r²SCAN+U shifted to the HSE06 gap gives orthorhombic MnTi2SbO8 [#65] a refractive index at 589 nm (along a) of 2.21, a refractive index at 589 nm (along b) of 2.24 and a refractive index at 589 nm (along c) of 2.45.
r²SCAN shifted to the HSE06 gap predicts that triclinic Cs2Cr2UO9(NO3)2 [#2] has a refractive index at 589 nm (at 37° from a) of 1.79, a refractive index at 589 nm (at 43° from c) of 1.86 and a refractive index at 589 nm (at 36° from b) of 1.93.
r²SCAN+rVV10 shifted to the HSE06 gap gives monoclinic Rb2Tl2Se3 [#12] a refractive index at 589 nm (at 49° from a) of 0.14, a refractive index at 589 nm (at 23° from c) of 2.54 and a refractive index at 589 nm (along b) of 3.03.
r²SCAN+rVV10 shifted to the HSE06 gap predicts that orthorhombic BaLa2Te4 [#63] has a refractive index at 589 nm (along a) of 3.13, a refractive index at 589 nm (along b) of 3.11 and a refractive index at 589 nm (along c) of 3.06.
r²SCAN shifted to the HSE06 gap + spin-orbit coupling predicts that Na2Mg2BiP [P4mm] has a refractive index at 589 nm (across c) of 3.51 and a refractive index at 589 nm (along c) of 3.31.
r²SCAN+rVV10 shifted to the HSE06 gap gives monoclinic Cd(BF4)Br [#12] a refractive index at 589 nm (along b) of 1.55, a refractive index at 589 nm (perpendicular to the bc plane) of 1.65 and a refractive index at 589 nm (along c) of 1.71.
r²SCAN shifted to the HSE06 gap + spin-orbit coupling predicts that monoclinic PbMgSi2O6 [#15] has a refractive index at 589 nm (at 22° from a) of 1.86, a refractive index at 589 nm (along b) of 1.88 and a refractive index at 589 nm (at 37° from c) of 1.94.
r²SCAN shifted to the HSE06 gap predicts that YGaTeO6 [P-31c] has a refractive index at 589 nm (across c) of 1.89 and a refractive index at 589 nm (along c) of 1.86.
r²SCAN+rVV10 shifted to the HSE06 gap gives rhombohedral Li4CuAt5 [#160] a refractive index at 589 nm (across c) of 2.12 and a refractive index at 589 nm (along c) of 2.04.
r²SCAN+rVV10 shifted to the HSE06 gap predicts that monoclinic Na2PbNpCl8 [#10] has a refractive index at 589 nm (at 33° from a) of 1.81, a refractive index at 589 nm (at 35° from c) of 1.92 and a refractive index at 589 nm (along b) of 1.95.
r²SCAN+rVV10 shifted to the HSE06 gap predicts that Sr2US4 [Pbam] has a refractive index at 589 nm (along a) of 2.24, a refractive index at 589 nm (along b) of 2.26 and a refractive index at 589 nm (along c) of 2.38.
r²SCAN shifted to the HSE06 gap predicts that rhombohedral Y3CmZr4O14 [#166] has a refractive index at 589 nm (across c) of 2.04 and a refractive index at 589 nm (along c) of 2.05.
r²SCAN shifted to the HSE06 gap gives polar Dion–Jacobson phase CsNdNb2O7 a refractive index at 589 nm (along a) of 2.10, a refractive index at 589 nm (along b) of 2.08 and a refractive index at 589 nm (along c) of 2.05.
r²SCAN+rVV10 shifted to the HSE06 gap predicts that rhombohedral PaHSe2 [#160] has a refractive index at 589 nm (across c) of 3.62 and a refractive index at 589 nm (along c) of 3.14.
r²SCAN+U shifted to the HSE06 gap predicts that RbCoTeO6 [P312] has a refractive index at 589 nm (across c) of 2.72 and a refractive index at 589 nm (along c) of 2.21.
r²SCAN+rVV10 shifted to the HSE06 gap predicts that monoclinic Sn2P2Se6 [#7] has a refractive index at 589 nm (at 12° from c) of 3.51, a refractive index at 589 nm (along b) of 3.57 and a refractive index at 589 nm (at 46° from a) of 3.70.